Simulation summary

HSE (33% exact exchange) with charged-cell correction run on zinc-doped GaP with a dopant concentration of 10^17.6 cm⁻³, annealed at 500 °C after growth at 1000 °C, an anion share of 0.4 and a hydrogen partial pressure of 10^−2 bar finished: acceptor ionisation energy = 0.0474 eV